CaBi₇Cu₇TcO₈Se₈ [Pm, No. 6] by r²SCAN => E_f -0.82 eV/atom
ordered Mg₀.₂Hg₀.₈Se₀.₂S₀.₈ [P2₁, No. 4] by r2SCAN+rVV10 => E_f -0.48 eV/atom
NiGe(OH)6 [P21] by r2SCAN+U => volume per atom 7.2 Å3/atom
Zr2NbCo4Ge2Si2 [Immm] by r²SCAN => rigidity modulus 115 GPa, Young's modulus 283 GPa
In4W6N9 [P-62m] by r2SCAN+rVV10 => magnetization M 0.00 μB/atom
KCuHfS₃ [P2₁/m, No. 11] by r²SCAN => volume per atom 22.2 Å3/atom
CuAlTe₂ [P4̄2m, No. 111] by r2SCAN+rVV10 => magnetization M 0.00 μB/atom
Cu₂BeSiTe₄(100) slab [Pc, No. 7] by r2SCAN+rVV10 (remark: may be polar) => γ_surf 0.56 J m-2
HgZnGa3As3Se2 [Cc] by r²SCAN => calculated E_g 0.80 eV
Mg3Be4Te7 [P21] by G0W0 with spin-orbit coupling => calculated E_g 3.60 eV
Ga2Si2O7 [P-1] by r²SCAN => magnetization M 0.00 μB/atom
NaHoSnGeTe₄ [P2/m, No. 10] by r2SCAN+rVV10 => ρ 6.05 g cm⁻³, energy relative to competing phases 19 meV atom⁻¹
YAgTe₂(001) slab [P4̄2₁m, No. 113] by r2SCAN+rVV10 => E_vac − E_VBM 5.34 eV
Y7Rh2Te2 [Imm2] by r²SCAN => rigidity modulus 29 GPa, Young's modulus 76 GPa
Ni3Ga3Bi [P-3m1], (0001) surface, no spin by r²SCAN => γ_surf 0.11 J m-2
Hf₇O₁₃(CO₃) [P2₁, No. 4] by HSE => calculated smallest direct band-gap energy E_g,dir 5.89 eV